Computed values

Compound; Symmetry; Theory; Magnetic Curie temperature [K]; Mean-field ordering temperature [K]; Curie-Weiss temperature θCW [K]; Magnon bandwidth W [meV]
Al2 Cr2 V3; R-3m, No. 166; DFT (r2SCAN); 1270; 2030; -1890; 822